{"compound": "trigonal Ge₂IrO₆", "space_group": "P3̄m1", "method": "r²SCAN", "crystallographic density Dx [g/cc]": 6.89, "energy above the convex hull of competing phases [meV per atom]": 268, "E_coh per atom [eV per atom]": 4.81, "total DOS at the Fermi energy [per eV per atom]": 0.14}
{"compound": "monoclinic Cu₂Mg₃O₅", "space_group": "C2", "method": "r2SCAN+U", "crystallographic density Dx [g/cc]": 4.91, "energy above the convex hull of competing phases [meV per atom]": 37}
{"compound": "monoclinic Ge₂TcO₆", "space_group": "P2₁/c", "method": "r²SCAN", "crystallographic density Dx [g/cc]": 6.34, "energy above the convex hull of competing phases [meV per atom]": 19, "E_coh per atom [eV per atom]": 5.20}
{"compound": "triclinic Te₂S₃", "space_group": "P1", "method": "r2SCAN+rVV10", "crystallographic density Dx [g/cc]": 3.92, "energy above the convex hull of competing phases [meV per atom]": 20, "E_coh per atom [eV per atom]": 2.83}
{"compound": "tetragonal Mn₆CN₂", "space_group": "I4₁/amd", "method": "r2SCAN+rVV10", "crystallographic density Dx [g/cc]": 6.27, "E_coh per atom [eV per atom]": 4.58, "total DOS at the Fermi energy [per eV per atom]": 0.368}
{"compound": "monoclinic Fe₇O₁₁", "space_group": "C2/c", "method": "r2SCAN+U", "crystallographic density Dx [g/cc]": 5.17, "energy above the convex hull of competing phases [meV per atom]": 53}
{"compound": "monoclinic AlPO₄", "space_group": "Cm", "observed": "AlPO4 (rhombohedral): density 2.56 g/cm³ (298 K)", "method": "r²SCAN", "crystallographic density Dx [g/cc]": 2.16, "energy above the convex hull of competing phases [meV per atom]": 1079, "E_coh per atom [eV per atom]": 4.84}
{"compound": "rhombohedral Ba₂Sr₅Ta₄V₂O₂₁", "space_group": "R32", "method": "r²SCAN", "crystallographic density Dx [g/cc]": 7.00, "energy above the convex hull of competing phases [meV per atom]": 35, "E_coh per atom [eV per atom]": 6.57, "total DOS at the Fermi energy [per eV per atom]": 0.07}
{"compound": "cubic RaBaGe", "space_group": "F4̄3m", "method": "r²SCAN", "crystallographic density Dx [g/cc]": 5.38, "E_coh per atom [eV per atom]": 2.98}
{"compound": "rhombohedral Ti₂TaC₂", "space_group": "R3̄m", "method": "r²SCAN", "crystallographic density Dx [g/cc]": 8.09, "energy above the convex hull of competing phases [meV per atom]": 64, "E_coh per atom [eV per atom]": 7.32, "total DOS at the Fermi energy [per eV per atom]": 0.43}
{"compound": "tetragonal Mn₂Co₄GeP", "space_group": "I4₁/amd", "method": "r²SCAN", "crystallographic density Dx [g/cc]": 8.35, "energy above the convex hull of competing phases [meV per atom]": 54, "E_coh per atom [eV per atom]": 4.40, "total DOS at the Fermi energy [per eV per atom]": 0.24}
{"compound": "GaHf2O4", "space_group": "P1", "method": "r²SCAN", "crystallographic density Dx [g/cc]": 9.17, "energy above the convex hull of competing phases [meV per atom]": 95, "E_coh per atom [eV per atom]": 7.01, "total DOS at the Fermi energy [per eV per atom]": 0.05}
{"compound": "orthorhombic ZnO", "space_group": "Cmmm", "observed": "ZnO (P63mc): density 5.61 g/cm³ (theoretical density); ZnO (wurtzite, P63mc): cohesive energy 3.76 eV per atom", "method": "r²SCAN", "crystallographic density Dx [g/cc]": 6.35, "energy above the convex hull of competing phases [meV per atom]": 149, "E_coh per atom [eV per atom]": 3.62}
{"compound": "triclinic HfWO₅", "space_group": "P1̄", "method": "r2SCAN+rVV10", "crystallographic density Dx [g/cc]": 8.74, "energy above the convex hull of competing phases [meV per atom]": 25, "E_coh per atom [eV per atom]": 7.15}
{"compound": "monoclinic Y₄ZrSi", "space_group": "Cm", "method": "r²SCAN", "crystallographic density Dx [g/cc]": 4.57, "energy above the convex hull of competing phases [meV per atom]": 107, "E_coh per atom [eV per atom]": 4.75, "total DOS at the Fermi energy [per eV per atom]": 0.62}
{"compound": "Au2O3", "space_group": "P21/m", "system": "no spin", "observed": "Au2O3 (Fdd2): density 11.33 g/cm³", "method": "r²SCAN", "crystallographic density Dx [g/cc]": 10.54, "E_coh per atom [eV per atom]": 3.18}